{"compound": "monoclinic Sb4Se3S3", "space_group": "P2_1/m", "method": "r2SCAN+rVV10", "net magnetic moment [μB per atom]": 0.00}
{"compound": "NbTeI", "space_group": "R3m", "method": "r2SCAN+rVV10", "net magnetic moment [μB per atom]": 0.00}
{"compound": "rhombohedral KRhTe2", "space_group": "R-3m", "method": "r2SCANh", "net magnetic moment [μB per atom]": 0.00}
{"compound": "monoclinic TlNbO2F2", "space_group": "Cm", "method": "r2SCAN+rVV10", "net magnetic moment [μB per atom]": 0.00}
{"compound": "tetragonal Mn10FeGe9N20", "space_group": "I-4", "method": "r2SCAN", "net magnetic moment [μB per atom]": 0.10}
{"compound": "tetragonal SnF3", "space_group": "P4_2/mcm", "method": "r2SCAN+rVV10", "net magnetic moment [μB per atom]": 0.00}
{"compound": "orthorhombic VWO4", "space_group": "Cmmm", "method": "r2SCAN+U", "net magnetic moment [μB per atom]": 0.50}
{"compound": "monoclinic Ti2PoO6", "space_group": "C2", "method": "r2SCANh", "net magnetic moment [μB per atom]": 0.00}
{"compound": "cubic Rh2Th2O7", "space_group": "Fd-3m", "method": "HSE06", "net magnetic moment [μB per atom]": 0.00}
{"compound": "rhombohedral NaGaGeSi2As2", "space_group": "R3m", "method": "r2SCAN+rVV10", "net magnetic moment [μB per atom]": 0.00}
{"compound": "rhombohedral InMoO3", "space_group": "R-3", "method": "HSE06", "net magnetic moment [μB per atom]": 0.00}
{"compound": "brannerite-type ZnV2O6", "space_group": "C2/m", "method": "r2SCAN", "net magnetic moment [μB per atom]": 0.00}